DFT results

- TaP (P-6m2): AM05 mean density of states in a window of roughly ±0.2 eV centred on E_F 0.152 states/eV per atom, Fermi-surface average of v_F 4.088 10⁵ m/s
- PdSiAs (F-43m): PBE mean density of states in a window of roughly ±0.2 eV centred on E_F 0.545 states/eV per atom, Fermi-surface average of v_F 7.002 10⁵ m/s
- Rb4PCl (P-6m2), at the lattice parameters of Cs4PCl: WC (remark: doubtful) mean density of states in a window of roughly ±0.2 eV centred on E_F 0.061 states/eV per atom
- NiCoTiSi6 (P3m1), under 2.5 GPa: revPBE mean density of states in a window of roughly ±0.2 eV centred on E_F 0.257 states/eV per atom